Computed values

| compound | space group | functional | permittivity at 633 nm (ε1) | permittivity at 633 nm (ε2) |
|---|---|---|---|---|
| Ca2RhPtSn4 | Amm2 | r2SCAN | 2.1 | 16 |